DFT results

[r²SCAN+rVV10] borophosphosilicate glass with three B and two P to 14 Si (modelled as Si28B6P4O75), reaction P-O + CH3OH → P-OCH3 + H-O of one molecule with one P-O bond, at one 1.57 Å bond picked as typical, with the attacked P bonded to 4 O, and the leaving O to 1 P and 1 Si at an angle of 163° to the bond, in the product (remark: the glass is a bond-switching model): atoms-in-molecules (AIM) charge on the P undergoing attack = 3.75 e, Bader charge of the leaving oxygen = -1.47 e, Bader charge on the O atom of the molecule = -1.35 e, Bader effective charge of the H atom that undergoes transfer = 0.66 e